Simulation summary

Q: What does GGA-PBEsol give for 4H-germanium (-2% isotropic strain within the (0001) plane)?
A: The direction-averaged in-plane stress σip (positive for tension) is -3.516 GPa.

Task: estimate the PBE0 result for Rb2NiTe2 [Immm] (+2% strain along the [010] axis, no transverse cell relaxation).
Answer: calculated min. direct gap 2.896 eV

Task: estimate the MACE-MPA-0 (machine-learned potential) result for Mo5B6 [Cmmm] (+3% isotropic strain within the (001) plane).
Answer: average volume per atom 10.3 A^3/atom

Q: What does GGA-PBEsol give for TiNbAl6 [Cmmm]?
A: The D(E) averaged from about 0.2 eV below to about 0.2 eV above EF is 0.316 states/eV per atom.

Task: estimate the GGA-PBE result for K8LiAlP4 [C2/m] (+1.5% isotropic strain within the (010) plane).
Answer: average volume per atom 37.1 A^3/atom

Q: What does GGA-PBE give for Ga3AlP4 [Amm2] (+2% biaxial strain in the (001) plane)?
A: The a-axis lattice constant is 3.973 Å, the b-axis length is 7.943 Å, the lattice constant c is 10.81 Å, the ρ_calc is 3.503 g/cm3, the average nearest-neighbor distance ⟨dNN⟩ is 2.400 Å and the minimum distance from Al to its nearest neighbors is 2.396 Å.

Task: estimate the LAK result for MoReP2Cl2 [P-6m2] (remark: doubtful: it includes the strain energy of another functional's geometry).
Answer: ΔHf 0.30 eV atom⁻¹

Q: What does r²SCAN give for Ce3Tl [Pm-3m] (+3% biaxial strain in the (001) plane)?
A: The magnetic moment per atom is 1.24 μB/atom.

Q: What does LDA give for KLaSn2O6 [P4/mmm] (+1.5% isotropic strain within the (110) plane)?
A: The E(ε) − E(0) is 5.417 meV/atom and the direction-averaged in-plane stress σip (positive for tension) is 4.583 GPa.

Q: What does GGA-PBEsol give for WMn3Zn4 [P4/mmm]?
A: The average volume per atom is 13.3 A^3/atom.

Task: estimate the PET-MAD-S 1.6 (machine-learned potential) result for B3NPAs [P3m1].
Answer: G_VRH 100.4 GPa, Hill-averaged Young's modulus 255.7 GPa, C11 288.8 GPa, C12 178.3 GPa, C13 66.64 GPa and C33 502.7 GPa

Q: What does GGA-PBE give for Pd4GeSi [P-6m2]?
A: The calculated band-gap energy is 0.00 eV.

Task: estimate the GGA-PBE result for a 2D sheet of NbSe2 (niobium diselenide).
Answer: ΔHf -0.87 eV atom⁻¹

Task: estimate the rVV10 result for PbSnO2 [Cmc21] (at 3 GPa).
Answer: a-axis lattice constant 4.807 Å, b-axis length 5.109 Å, lattice constant c 11.44 Å, ρ_calc 8.466 g/cm3, average nearest-neighbor distance ⟨dNN⟩ 2.189 Å and minimum distance from O to its nearest neighbors 2.120 Å

Task: estimate the PBE+D3(BJ) result for Hf3Ta2Se8Te2 [P3m1] (at 2 GPa).
Answer: average volume per atom 22.6 A^3/atom

Q: What does r²SCAN give for Mg2TlZn [F-43m] (in the unit cell of Mg2TlAl)?
A: The D(E) averaged from about 0.2 eV below to about 0.2 eV above EF is 0.431 states/eV per atom and the mean carrier speed at the Fermi energy is 12.58 10⁵ m/s.

Q: What does HSE06@PBE give for Hf2ZrSiO8 [Amm2]?
A: The calculated min. direct gap is 5.513 eV.

Task: estimate the GGA-PBEsol result for Cd3HgS4 [P3m1] (under uniaxial strain of -1% in the [11-20] direction).
Answer: average volume per atom 24.9 A^3/atom

Q: What does GGA-PBEsol give for GaAlO3 [R3c] (+1.5% uniaxial strain along [0001])?
A: The CBM effective mass is 0.33 m_0.

Q: What does LDA give for K2SeBr6 (potassium hexabromoselenate) [Fm-3m]?
A: The calculated band-gap energy is 1.22 eV.

Q: What does HSE06@PBE give for SnGe2STe2 [Cm]?
A: The calculated band-gap energy is 0.92 eV.

Q: What does LDA give for Pd2AgLi [Fm-3m] (remark: doubtful)?
A: The D(E) averaged from about 0.2 eV below to about 0.2 eV above EF is 0.361 states/eV per atom.

Task: estimate the GGA-PBEsol result for In2GaAlO6 [R3].
Answer: hole eff. mass (directional harmonic avg.) 1.658 m_0

Q: What does rVV10 give for Zr2SeTe3 [P3m1] (under uniaxial strain of -1.2% in the [1-100] direction)?
A: The average volume per atom is 30.2 A^3/atom.